Calculations on FeBaSi2O6 (C2/c, no. 15) with r2SCAN+U yield a volume of 13 Å³ per atom.
With r2SCAN, we obtain for Cs2BeF4 (Pnma) a magnetic moment of 0.0 μB per atom.
With PBE, we obtain for C14 Os2Ce (P63/mmc, no. 194) a formation energy of -0.2 eV per atom.
With r2SCAN+rVV10, we obtain for In2MgSe4 (I-4, no. 82) a density of 4.80 g/cm³, an energy above competing phases of 11 meV/atom and a cohesive energy of 3.47 eV/atom.